[r²SCAN] SrPt9Sb2P3 (P63/mmc): net moment = 0.0 μB per atom
[r2SCAN+rVV10 with independent particles and HSE06's gap, where absorption reaches 1 per μm] Cs2P3 (Fmmm) (remark: by direct transitions alone, 0.46 eV above the indirect gap): photon energy at which absorption reaches 1 per μm = 1.83 eV